{"formula": "SnPb₄S₂Se₃", "sg": "#44", "xc": "PET-OMat-S (machine-learned potential)", "remark": "doubtful: the cell and its end members may not have kept one structure", "energy of mixing from Pb5S2Se3 and Sn5S2Se3 in the Immm structure [meV/atom]": 4.108}
{"formula": "YCd2SbO6", "sg": "R3", "case": "+2.25% shear strain between [0001] and [11-20]", "xc": "MACE-MPA-0 (machine-learned potential)", "remark": "without LO-TO splitting", "top optical phonon [cm⁻¹]": 670}